First-principles data

Within GGA-PBEsol, C5HfNb2Si2 (Cm) is found to have a density of electronic states g(E) within roughly 0.4 eV on either side of the Fermi level of 0.345 states/eV per atom.